DFT results

Within HSE06 on r2SCAN geometries, an O atom (bonded to 3 Ga; 2.71 Å from the defect) at an O vacancy (charge 0; the missing O was bonded to 2 In and 2 Ga; nearest metals In at 2.1 Å, In at 2.1 Å, Ga at 2.1 Å, Ga at 2.4 Å and In at 3.5 Å) in amorphous In-Ga-Zn-O (In:Ga:Zn = 3:2:1) (remark: such values missed their lab check; a learned potential made the glass) is found to have a ¹⁷O quadrupolar coupling constant C_Q of 5.19 MHz.

Within r2SCAN, an O atom (bonded to 2 Ga and 2 Zn; 3.01 Å from the defect) at interstitial H (charge -1; as H on metal; nearest metals In at 1.8 Å, Ga at 2.7 Å, Zn at 2.9 Å, Ga at 2.9 Å and In at 2.9 Å) in a-InGaZnO4 model prepared by cooling at 3 K/ps (remark: such values missed their lab check; a learned potential made the glass; usually not the lowest form at this charge; includes a lasting rearrangement of the glass) is found to have a ¹⁷O quadrupolar coupling constant C_Q of -2.86 MHz and an EFG asymmetry parameter η of 0.63.

Within HSE06 on r2SCAN geometries, an O atom (bonded to 2 In and 2 Zn at 1.93 to 2.32 Å) in amorphous In-Ga-Zn-O (In:Ga:Zn = 3:1:2) (quenched, defect-free, sample ID 5) (remark: such values missed their lab check; a learned potential made the glass; the sign means little, as η is near 1) is found to have a ¹⁷O quadrupolar coupling constant C_Q of -2.78 MHz.

An O atom (bonded to 4 In; 3.95 Å from the defect) at interstitial H (charge +1; as a hydroxyl; nearest metals Zn at 2.4 Å, In at 2.6 Å, Ga at 2.6 Å, In at 2.7 Å and In at 2.8 Å) in amorphous In-Ga-Zn-O (In:Ga:Zn = 10:1:1) was studied in HSE06 on r2SCAN geometries (remark: such values missed their lab check; a learned potential made the glass), where its ¹⁷O quadrupolar coupling constant C_Q equals 2.90 MHz.

An O atom (neighbours Ga at 1.83 Å (which has 4 O), Zn at 1.85 Å (3 O), Zn at 1.94 Å (3 O); 2.5 Å from the defect) at an O vacancy holding one H (charge +1; as H on metal; the missing O was bonded to 2 Ga and 1 Zn; nearest metals Ga at 1.8 Å, Zn at 2.3 Å, Ga at 2.3 Å, Zn at 3.1 Å and Ga at 3.1 Å) in amorphous In-Ga-Zn-O (In:Ga:Zn = 1:3:6) was studied in HSE06 on r2SCAN geometries (remark: such values missed their lab check; a learned potential made the glass), where its ¹⁷O quadrupolar coupling constant C_Q equals 5.43 MHz and its EFG asymmetry parameter η equals 0.26.

Within r2SCAN, an O atom (bonded to 3 In at 2.09 to 2.16 Å) in amorphous In-Ga-Zn-O (In:Ga:Zn = 2:3:1) (quenched, defect-free, sample ID 1) (remark: such values missed their lab check; a learned potential made the glass) is found to have a ¹⁷O quadrupolar coupling constant C_Q of 3.75 MHz and an EFG asymmetry parameter η of 0.38.

An O atom (bonded to 2 In and 2 Ga; 2.44 Å from the defect) at interstitial H (charge +1; as a hydroxyl; nearest metals Ga at 2.4 Å, In at 2.4 Å, Ga at 2.6 Å, Ga at 2.6 Å and In at 2.8 Å) in amorphous In-Ga mixed oxide with a molar In-to-Ga ratio of 2:1 was studied in r2SCAN (remark: such values missed their lab check; a learned potential made the glass; includes a lasting rearrangement of the glass; the sign means little, as η is near 1), where its ¹⁷O quadrupolar coupling constant C_Q equals 1.69 MHz and its EFG asymmetry parameter η equals 0.93.

An O atom (bonded to 3 Ga; to 4 Ga without the defect; 2.56 Å from the defect) at an O vacancy (charge +2; the missing O was bonded to 2 In and 1 Ga; nearest metals Ga at 2.2 Å, In at 2.5 Å, In at 2.6 Å, Ga at 3.1 Å and In at 3.4 Å) in amorphous In-Ga-Zn oxide (In:Ga:Zn = 1:4:1) was studied in LAK on r2SCAN geometries (remark: such values missed their lab check; a learned potential made the glass), where its ¹⁷O quadrupolar coupling constant C_Q equals 5.12 MHz.